ScO2 [C2/m] / DFT (r2SCAN) / largest eigenvalue of κ$_{lat}$ (r2SCAN, phonon BTE, T = 300 K) 26.32 W/(m K)
RhTaO$_4$ [I4$_1$md, No. 109] / DFT (r2SCAN) / largest eigenvalue of κ$_{lat}$ (r2SCAN, phonon BTE, T = 300 K) 15.69 W/(m K)